- InGa2TiP4 [P-42m]: GGA-PBEsol density of states within about 0.2 eV of the Fermi level 0.418 states/eV per atom, spin polarisation near the Fermi level 65.07 %, largest spin moment on one atom 0.594 μB
- LaAl₂Si₂ [P3̄m1]: optB88-vdW density of states within about 0.2 eV of the Fermi level 0.404 states/eV per atom
- CeCo₃B₂ [P6/mmm], +3% equibiaxial strain in (0001), other strain components zero: r²SCAN density of states within about 0.2 eV of the Fermi level 0.583 states/eV per atom, energy relative to the unstrained cell 27.86 meV/atom, mean in-plane stress, positive in tension 13.13 GPa
- ordered CdCuP₀.₅As₀.₅ [P6̄m2]: HSE density of states within about 0.2 eV of the Fermi level 0.197 states/eV per atom
- LaPtGaSi [Cmcm]: LDA density of states within about 0.2 eV of the Fermi level 0.442 states/eV per atom
- CaMnPH [P6₃mc]: WC (remark: not the ground state) density of states within about 0.2 eV of the Fermi level 0.455 states/eV per atom, spin polarisation near the Fermi level 3.78 %, largest spin moment on one atom 3.323 μB
- LaNiSn₂ [Cmcm]: TASK density of states within about 0.2 eV of the Fermi level 0.401 states/eV per atom
- ScMn2 [Fd-3m]: PBEsol+SOC density of states within about 0.2 eV of the Fermi level 1.277 states/eV per atom, largest orbital moment on one atom, in size 0.005 μB